Calculated properties

Within harmonic transition-state theory on r2SCAN+rVV10//rev-vdW-DF2, Mo(CH₂CHCH₂)(a) → Mo(CH₂CCH₂)(a) + H(a) on the Mo(111) facet (remark: the same calculation in rev-vdW-DF2 missed its lab check on barriers) is found to have a base-10 logarithm of the forward reaction rate constant in s⁻¹ at 200 °C of 5.5, a base-10 logarithm of the forward reaction rate constant in s⁻¹ at 300 °C of 6.7, a base-10 logarithm of the forward reaction rate constant in s⁻¹ at 400 °C of 7.6 and a log₁₀(k_−1/s⁻¹), reverse step, per site with θ = 1 for each reacting adsorbate, T = 300 °C of 4.7.

Within harmonic transition-state theory on r2SCAN+rVV10//rev-vdW-DF2, the reaction Ru(acac)3* → Ru(CH3C(O)CHC(CH2)O)(acac)2* + H* on Ru(0001) precovered with 12.6 Si per nm² (1.59 nm² cell, acac: acetylacetonate) (remark: the same calculation in rev-vdW-DF2 missed its lab check on clean surfaces' barriers; the surface itself rearranges; an adsorbed state may be short-lived; the layer has a lower arrangement that the search missed; the barrier may be far too high, as the path may not begin at the reactant's lowest pose; the layer rearranges into a lower form than its reference; the search may have missed a lower arrangement of the layer; only an estimate, as no saddle converged; may be too fast, as any rise to the separated fragments isn't counted) is found to have a base-10 logarithm of the forward reaction rate constant in s⁻¹ at 200 °C of 12.4, a base-10 logarithm of the forward reaction rate constant in s⁻¹ at 300 °C of 12.1 and a base-10 logarithm of the forward reaction rate constant in s⁻¹ at 400 °C of 11.9.